Simulation summary

Crystal	Space group	Case	Functional	Remark	Result
gas-phase reaction Rh(allyl)(chd) + NH3 → Rh(NH2)(chd) + propene	-	chd: 1,3-cyclohexadiene	CCSD(T)//PBE0-D3(BJ)	not checked against measurements; the barrier from the reactants' complex may be much higher	ΔH^‡ at 298 K for one step, referenced to isolated reactants 83.4 kJ mol⁻¹
PtSn4-type Sn4Ir	-	geometry optimized at the r²SCAN level, axis convention c < a < b	r2SCAN + Boltzmann transport with a constant mean free path	this method missed its lab check	1/(e·abs(mean R_H)) at 295 K 1.18 ×10²² cm⁻³; Hall mobility per nm of mean free path at 295 K 2.71 cm²/Vs
Ru(cyclo[C(CH2)CHCHCHCH]) on the Ru(0001) surface	-	-	rev-vdW-DF2	-	total net Bader charge summed over the adsorbate atoms -0.18 e; adsorbate-induced work function change, one adsorbate per 1.02 nm² -1.01 eV; ω_max of the adsorbate (harmonic) 3159 1/cm
unsupported 5-cation-layer Hf0.5Zr0.5O2 (-111) slab cleaved from the monoclinic P21/c phase	-	Hf/Zr in alternate layers, double-sided adsorption, 5 H2O per side, cell area 44 Å²	r2SCAN+rVV10	not checked against measurements	relative energy (references: bulk monoclinic P21/c and free H2O, 0 K) -190.5 meV per cation
calcium-doped wurtzite ZnO (33.3% of cation sites)	-	zero stress, one Zn32Ca16O48 SQS supercell, coherent switching path through the planar layered-hexagonal structure	r2SCAN	not checked against measurements	activation barrier for ferroelectric switching 60.3 meV per formula unit; reaction energy of polarization switching, E_final − E_initial, without dopant rearrangement -0.9 meV per formula unit; P_s = ΔP/2 along the c axis 64.9 μC/cm²
the aqueous cleavage of the Ge-Si bond of Ge(OSiH3)2(SiH3)-SiH3 (a cluster model of SiGe under its native oxide) by OH⁻	-	3 further explicit waters, etchant at 1 mol/L, associative path	B3LYP-D4/C-PCM	this method missed its lab check; rough, as its top isn't a saddle; ωB97M-V's barriers for Ge and SiGe are far above those from measured etch rates	Gibbs free energy at 25 °C of the upper point relative to the lower point (points taken from the ωB97M-V barrier) 83.4 kJ mol⁻¹
amorphous In-Ga oxide (In:Ga = 3:1)	-	In atom (bonded to 6 O; 3.50 Å from the defect) (the lower in shift of 2 such) at an O vacancy holding two H (charge +2; as one H on metal and a hydroxyl; the missing O was bonded to 1 In and 2 Ga; nearest metals Ga at 1.7 Å, Ga at 2.2 Å, In at 2.4 Å, In at 3.2 Å and Ga at 3.4 Å)	r2SCAN	not checked against measurements; a learned potential made the glass; includes a lasting rearrangement of the glass; without the cell's charged background, about 0.2 eV higher per unit of positive charge; with the core hole its sign may differ	In 1s binding energy shift without final-state effects, relative to the In average in the defect-free film 0.06 eV; In 1s BE shift (initial state only, same atom, defective minus pristine) 0.00 eV
amorphous multicomponent oxide with In, Ga and Zn cations in a mole ratio of 2:1:2	-	Zn atom (neighbours O at 2.05, 2.09, 2.10, 2.18 and 2.20 Å; nearest metal Zn at 3.00 Å), pristine, quenched model 2	r2SCAN ΔSCF	not checked against measurements; a learned potential made the glass	Zn 2p core-level binding energy shift relative to the Zn average in the defect-free film 0.40 eV
amorphous multicomponent oxide with In, Ga and Zn cations in a mole ratio of 3:1:2	-	O atom (neighbours Ga at 1.89 Å (which has 4 O), Ga at 1.90 Å (3 O), Zn at 2.05 Å (4 O), Zn at 2.37 Å (4 O); 2.36 Å from the defect) at an O vacancy (charge 0; the missing O was bonded to 1 In, 1 Ga and 2 Zn; nearest metals Ga at 1.7 Å, In at 1.9 Å, Zn at 2.4 Å, Zn at 2.9 Å and Zn at 2.9 Å)	r2SCAN	not checked against measurements; a learned potential made the glass; includes a lasting rearrangement of the glass; with the core hole its sign may differ	O 1s binding energy shift without final-state effects, relative to the O average in the defect-free film 0.64 eV; O 1s BE shift (initial state only, same atom, defective minus pristine) 0.81 eV
the gas-phase reaction Al(iPr)Cl2 → AlCl2 + iPr	-	-	PBE0-D3(BJ)	-	Al-C bond distance to the departing ligand in the reactant complex 1.950 angstrom; sum of Wiberg-Mayer bond orders to the leaving ligand 0.80; inverse compliance constant of the breaking bond 224 N/m; Bader charge of the leaving ligand in the reactant -0.68 e; bond snapping energy (electronic, unrelaxed fragments) 337 kJ mol⁻¹
non-crystalline InGaZnO4	-	O atom (bonded to 2 In and 1 Ga; 3.11 Å from the defect) at an O vacancy (charge 0; the missing O was bonded to 3 In and 1 Zn; nearest metals Zn at 1.6 Å, In at 2.0 Å, In at 2.3 Å, In at 2.5 Å and Zn at 3.0 Å)	HSE06 on r2SCAN geometries	such values missed their lab check; a learned potential made the glass	nuclear quadrupole coupling constant C_Q of ¹⁷O 4.82 MHz
amorphous In-Zn-O with In:Zn = 1:2	-	O atom (bonded to 2 In and 1 Zn; 3.99 Å from the defect) at an O vacancy holding one H (charge -1; as H on metal; the missing O was bonded to 2 In and 2 Zn; nearest metals Zn at 1.9 Å, Zn at 2.0 Å, In at 2.2 Å, In at 2.4 Å and Zn at 3.3 Å)	LAK on r2SCAN geometries	such values missed their lab check; a learned potential made the glass; it may ionize in a larger cell; metals trap two of the electrons, and in HSE06 such forms are almost never as stable as charge +1; the sign means little, as η is near 1	nuclear quadrupole coupling constant C_Q of ¹⁷O -1.90 MHz
Al(N(CH3)2)(acac) adsorbed on Al/Ni-terminated NiAl(110)	-	acac: acetylacetonate	r2SCAN+rVV10//rev-vdW-DF2	the same calculation in rev-vdW-DF2 missed its lab check	formation energy relative to Al(s), CH4(g), H2O(g), NH3(g) and H2(g) 3.77 eV
clean (110) surface of tungsten	-	bis(tert-butylimido)bis(dimethylamido)molybdenum adsorbed on a full inhibitor layer of trimethoxy(propyl)silane (bound by Si(nPr)(OMe)3 → SiC5H13O2* + CH2O* + ½ H2; 2.0 per nm²), less one molecule per cell,, 1.48 nm² slab cell, gas phase at 10 Pa	transition-state theory on optB88-vdW//r2SCAN+rVV10	not checked against measurements; the reference layer relaxed to a lower form; with estimated vibrations	log₁₀ of the equilibrium fractional surface coverage of the undissociated molecule at 250 °C, reactions excluded -2.8
amorphous SiO2 with 4.1 OH per nm²	-	reaction O-H* + MoOF4 → O-MoOF3* + HF at a full inhibitor layer of acetic acid (bound by AcOH + OH* → C2H3O2* + H2O; 3.4 per nm²), 1.45 nm² cell	HSE06-D3(BJ)//r2SCAN+rVV10	not checked against measurements; one patch of a glass that a learned potential made; the slab has a lower form	E_TS − E(separated reactants) 0.96 eV; reaction barrier from the adsorbed state 1.96 eV; ΔE‡ shift of the TS level by the inhibitor (inhibited − uninhibited, best site on each) 1.47 eV; E(adsorbed products) − E(separated reactants) -0.11 eV; overall reaction energy, separated reactants to separated products 0.08 eV
WSi2	I4/mmm	free-standing 0.68 nm thick (110) film, 3 atomic layers, with 5.6 F atoms/nm² adsorbed in an ordered layer on the top face	PBEsol on rescaled r2SCAN geometries	not checked against measurements	E_ads per F atom (vs. ½ F2, negative = exothermic, ZPE excluded) -3.63 eV
Y-doped monoclinic HfO2 (P21/c) with Y on 6.25% of cation sites and charge-compensating vacancies on 1.56% of O sites	-	epitaxial constraint: polar phase (001), biaxial strain +1%, orientation of lowest energy for this phase, 1 SQS, Hf30Y2O63	LDA	not checked against measurements	smallest of the three pseudocubic lattice parameters 5.042 angstrom; intermediate pseudocubic lattice parameter 5.190 angstrom; longest pseudocubic lattice constant 5.246 angstrom
t-ZrO2 (001) slab in vacuum (P42/nmc, 6 cation layers)	-	indices w.r.t. 3.6×3.6×5.2 Å cell, 1×2 in-plane repeat, clean	r2SCAN on r2SCAN+rVV10 geometries	not checked against measurements	E_surf (mean of both faces) 1.38 J m-2; energy above the bulk monoclinic (P21/c) polymorph 451.6 meV per cation; E(parent bulk) − E(monoclinic P21/c bulk) 79.8 meV per cation; abs. face-to-face vacuum-level offset 0.00 eV
rutile TiO2 codoped with 1 Be_Ti and 1 W_Ti per 8 f.u.	-	lowest-energy configuration found, zero stress, space group P1	r2SCAN+rVV10	not checked against measurements; the rutile cell is partly reconstructed	average bond length d_av of Ti 1.931 angstrom; minimum bond length around Ti 1.776 angstrom; effective CN of Ti atoms 5.4; maximum titanium offset with respect to its site in the ideal structure 0.26 angstrom; average bond length d_av of W 1.895 angstrom; minimum bond length around W 1.766 angstrom
monoclinic HfO2	P21/c	vacancy of O, in its lowest form at each charge	HSE06	not checked against measurements	minimum principal component of the elastic dipole tensor for q = 0 (positive = expansive) -2.5 eV; second-largest principal component of the elastic dipole tensor for charge state 0 (positive if the defect expands the lattice) -1.4 eV; maximum eigenvalue of the elastic dipole tensor P_ij for q = 0 (positive = expansive) -1.0 eV
glassy La2Si2O7	-	reaction Si-O + H2O → Si-OH + H-O of one molecule with one Si-O bond, attack at Si with 4 O nearest neighbors, breaking a typical 1.6 Å bond to O, which has 1 Si and 2 La neighbors and bond angles of 124° and 134° with that bond	r2SCAN+rVV10	not checked against measurements; a learned potential made the glass; other bonds change too; the search is unsure in glasses with a metal	energy of the molecular precursor state relative to the gas-phase molecule plus the empty glass -0.69 eV
Cl substituting for Co at the coincidence interface of B20 CoSi(001) with Ti-terminated TiN(111)	-	one solute atom per 1.15 nm², matched at 6:15 surface cells, rotated by 0°, TiN strained by 1.5% and -2.4%	r2SCAN	not checked against measurements; an idealized interface, with no sites tried inside the TiN; the host has moments that may be an artifact; the interface was relaxed in a higher electronic state; the conductor would break within itself first	ΔE_FS of a substitutional solute, bulk CoSi site to CoSi fracture surface (negative if bound) -7.88 eV
electron-induced dipolar dissociation of gaseous Hf(O)H2 into O⁻ and HfH2⁺	-	-	CCSD(T)//ωB97X-D3(BJ)	not checked against measurements	minimum energy thermochemically required for the reaction at 0 K 13.60 eV
3C-SiC	-	B substituting for C, 3C polytype, charge 0, spin 1/2, about C1 symmetry, nucleus: Si with 3 C at 1.89 to 1.90 Å and 1 B at 1.92 Å, 1.92 Å from the atom with the most spin	HSE06	-	integrated spin magnetization in the atom's Voronoi volume 0.003 electrons; atomic s spin population ρ_s (PAW sphere) -0.002 electrons; p-projected spin magnetization within the atom's PAW sphere -0.005 electrons; d-orbital spin population in the atom's PAW sphere 0.006 electrons